First-principles data

| Compound | System | Method | Remark | Lowest harmonic frequency in the band [cm^-1] | Harmonic frequency ω of the band's highest-frequency mode [cm^-1] | Harmonic frequency (E ⊥ surface) [cm^-1] | Harmonic frequency ω as probed by a surface-parallel IR field [cm^-1] |
|---|---|---|---|---|---|---|---|
| Si(111):H with one H on every atop site | band of the antisymmetric C-H stretch of CH3 bonded to C (6 modes per cell) at the reacting site after the step Si-H* + Hf(NEtMe)4 → Si-Hf(NEtMe)3* + HNEtMe, cell area 1.2 nm² | r2SCAN+rVV10 | the product may have lower forms | 3085 | 3096 | 3087 | 3092 |
| (101)-oriented alpha-cristobalite SiO$_{2}$ with 4.9 Q3 Si-OH surface sites per nm² | band of the antisymmetric deformation of CH3 bonded to Si (4 modes per cell) at the reacting site after the step O-H* + SiMe3Cl → O-SiMe2Cl* + CH4, cell area 1.6 nm² | r2SCAN+rVV10 | such values missed their lab check in r2SCAN+rVV10; the product may have lower forms | 1430 | 1446 | 1442 | 1435 |
| β-Si$_{3}$N$_{4}$(0001) functionalized with NH$_{2}$ at 6.0/nm² and NH at 6.0/nm² | band of the rock of NH2 bonded to Si (3 modes per cell) at the reacting site before the step N-H* + HfCp(NMe2)3 → N-Hf(C5H5)(NMe2)2* + HNMe2, cell area 1.5 nm² | r2SCAN+rVV10 | such values missed their lab check in r2SCAN+rVV10 | 853 | 898 | 886 | 875 |